Simulation summary

| Formula | Space group | Method | Result |
|---|---|---|---|
| Al$_2$SiZr | No. 139 | r2SCAN | electronic DOS at the Fermi energy 0.41 per eV per atom |
| CuPd$_2$Pt$_2$ | No. 71 | r2SCAN | electronic DOS at the Fermi energy 1.24 per eV per atom |
| Ga$_4$Mg$_2$Zn$_3$ | No. 69 | r2SCAN | hyperbolic bandwidth 0.00 eV; ⟨ε$_2$^inter⟩ (800–2500 nm) 93 |
| NiPdZr$_4$ | No. 124 | r2SCAN | CIE L* 82; a* coordinate in CIELAB color space 2; color parameter b* 6; C* value in CIELAB color space 7 |